Simulation summary

Formula, Symmetry, System, Method, Cell volume per atom [Å^3/atom]
Ca3VAs3, "Pnma, #62", -, r2SCAN+rVV10, 24.2
Al4Mo2O9, "P-3c1, #165", -, r2SCAN+U, 9.6
MgNi12Si12, "Pmmm, #47", no spin, r2SCAN, 12.2
La2GaAlO6, R-3, -, r2SCAN, 11.4